Formula  Symmetry  Method  Polycrystalline transverse sound velocity [km/s]  Elastic Debye temperature θD [K]  experiment
cubic indium nitride  -  rev-vdW-DF2  2.795  368.3  InN (wurtzite, P63mc): Debye temperature 660 K (calorimetric, calorimetry)
SnGe  P63mc  r²SCAN  2.500  269.4  -